According to r2SCAN+rVV10, Nb on W's site in free-standing monolayer WSe2 (2H) under 4% biaxial tension (remark: not checked against measurements) has a ΔHf of the neutral defect from bcc Nb and bcc W of -1.37 eV. At the r2SCAN+rVV10 level, platinum substituting for molybdenum next to one hydrogen adatom in free-standing monolayer 2H-MoS2 (remark: a lower bound, as the guest's own compounds aren't counted; not checked against measurements) shows a formation energy when neutral (Mo-rich, with Pt from fcc Pt and H from H2 gas) of 4.41 eV and a formation energy when neutral (S-rich, with Pt from fcc Pt and H from H2 gas) of 1.63 eV.